Calculated properties

tetragonal ordered Ba0.5Ca0.5NbO3 (space group P4/mmm) / optB86b-vdW (remark: doubtful) / density of states within about 0.2 eV of the Fermi level 0.248 states/eV per atom
LaRh2 (space group Fd-3m), on the lattice of YRh2 / DFT (r2SCAN) (remark: doubtful) / density of states within about 0.2 eV of the Fermi level 0.406 states/eV per atom
CsS2 (space group I4/mmm) / DFT (PBE) / density of states within about 0.2 eV of the Fermi level 1.589 states/eV per atom / mean Fermi velocity 1.727 10⁵ m/s
β-TiCl3 (space group P6_3/mcm), fixed ZrCl3 cell / DFT (PBE) (remark: doubtful) / density of states within about 0.2 eV of the Fermi level 0.784 states/eV per atom / spin polarisation near the Fermi level 80.23 %